Computed values

Compound, Symmetry, System, Functional, Remark, Result
bare Ru(0001), -, "C atom (bonded to O and Co, and to 3 Ru of the surface; one of 4 alike) of intact adsorbed dicobalt hexacarbonyl tert-butylacetylene, coverage 0.63 per nm²", r2SCAN ΔSCF on r2SCAN+rVV10 geometries, "its lab check passed, but had no case like this; partly dissociated, with a bond stretched by over 18%", "core-level C 1s binding energy (from the Fermi level, calibrated to one measured line) 285.25 eV"
zinc blende cadmium(II) telluride, "F4̄3m, no. 216", "Ni atom occupying a Cd lattice site (Ni_Cd), spin state with total moment 2 μB for defect charge 0 and 1 μB for defect charge -1", r²SCAN, "from an extrapolated curve; such barriers missed their lab check, and real ones can be far lower", classical capture barrier from the configuration-coordinate curves (hole capture at charge -1) 1.19 eV
ferroelectric lithium metatantalate, "R3c, no. 161", Pt atom occupying a Li lattice site (Pt_Li), HSE, a charge may not be stable; a further charge may be stable; the carriers may be the host's own, highest stable charge 6 e
reaction MoCp2Cl2(g) + 10/3 O3(g) → Mo(s) + Cl2(g) + 10 CO(g) + 5 H2(g), -, -, rev-vdW-DF2, "this method missed its lab check, putting depositions too far uphill", electronic reaction energy -10.19 eV; reaction free energy with each gas at 1 bar (200 °C) -19.88 eV; reaction free energy with each gas at 1 bar (300 °C) -21.61 eV; reaction free energy with each gas at 1 bar (400 °C) -23.34 eV
the reaction AlH2(MeCp)* → AlH2* + (MeCp)* on Al-terminated D023-ZrAl3(110), -, -, rev-vdW-DF2, -, Al-C distance in the transition state (breaking bond) 2.38 Å; magnitude of the transition state's imaginary frequency (rigid slab) 41 cm-1; net Bader charge on the adsorbate in the transition state -1.18 e; zero-point correction to the forward barrier -0.05 eV
wurtzite zinc monoxide, -, "C atom occupying an O lattice site (C_O), overall spin moment 1 μB when the defect charge is +3, 0 μB when it is +2, metastable arrangement when it is +3", HSE, "one charge is never the lowest (negative U); from an extrapolated curve; such barriers missed their lab check, and real ones can be far lower", classical capture barrier from the configuration-coordinate curves (electron capture at charge +3) 0.10 eV
C atom in an interstitial site at the Σ11 (113) symmetric tilt grain boundary with tilt axis [11̄0] in fluorite CoSi₂, -, Γ = 1/0.94 atoms/nm², RPBE, not checked against measurements; it's nearly two separate defects in one place, "segregation energy from its most stable form, which pushes one Co off its site into an interstice, in bulk CoSi2 (negative if bound) (most stable site) -0.92 eV"
4H-carborundum, -, "Au atom occupying a Si lattice site (Au_Si), 4H polytype, charge +1, spin 1, on the hexagonal site of Si, about Cs symmetry, nucleus: C with 4 Si at 1.88 to 1.89 Å, 6.38 Å from the atom with the most spin, mean of 3 alike", PBEsol on HSE06 geometries, the ground state is unsure, isotropic ¹³C hyperfine coupling a 5.89 MHz; axial ¹³C hyperfine coupling b (A∥ = a + 2b) 2.06 MHz; net spin on the atom (in its Voronoi cell) 0.038 electrons
amorphous In-Ga-O with In:Ga = 2:1, -, "In atom (bonded to 5 O and 1 H; to 6 O without the defect; 2.18 Å from the defect) at an O vacancy holding one H (charge +1; as H on metal; the missing O was bonded to 3 In and 1 Ga; nearest metals In at 2.2 Å, In at 2.2 Å, In at 2.2 Å, Ga at 2.3 Å and Ga at 4.0 Å)", HSE06 on r2SCAN geometries, "such values missed their lab check, which had only other elements; a learned potential made the glass", quadrupole coupling C_Q of ¹¹⁵In -360 MHz
α-cristobalite SiO₂ (101) with silanol number αOH = 4.9 nm⁻² (single silanols), -, "C atom (in C5H12CuNO; bonded to H, O and 2 C) of the adsorbed product of the step O-H* + Cu(dmap)2 → O-Cu(dmap)* + Hdmap (dmap = 1-dimethylamino-2-propoxo), coverage = 0.61/nm2", r2SCAN ΔSCF on r2SCAN+rVV10 geometries, "its lab check passed, but had no case like this; the product may have lower forms", "core-level C 1s binding energy (from the vacuum level of the adsorbate-free surface, calibrated to one measured line) 292.39 eV"
amorphous In-Zn-O with In:Zn = 2:1, -, "In atom (bonded to 5 O; 3.04 Å from the defect) at interstitial H (charge +1; as a hydroxyl; nearest metals In at 2.6 Å, In at 2.7 Å, In at 3.0 Å, In at 3.1 Å and In at 3.1 Å)", HSE06 on r2SCAN geometries, "such values missed their lab check, which had only other elements; a learned potential made the glass; includes a lasting rearrangement of the glass", quadrupole coupling C_Q of ¹¹⁵In 183 MHz
reaction C₂H₂* → CHC* + H* on Ru/Si-terminated CsCl-type RuSi(110) with 9.3 SiCl per nm² preadsorbed, -, surface cell area 0.97 nm², r2SCAN+rVV10//rev-vdW-DF2, the same calculation in rev-vdW-DF2 missed its lab check on clean surfaces' barriers; the surface itself rearranges; the layer rearranges into a lower form than its reference; the layer has a lower arrangement that the search missed, activation barrier from the adsorbed reactant 1.51 eV